First-principles data

compound	space group	theory	unscreened plasma energy of free electrons [eV]	lowest plasmon [eV]	sunlight absorbed by an opaque piece [%]	daylight through a 10 nm film [%]	mean interband ε2 from 800 to 2500 nm
BiPtS	P2_13	r2SCAN	2.94	18.59	51	27	25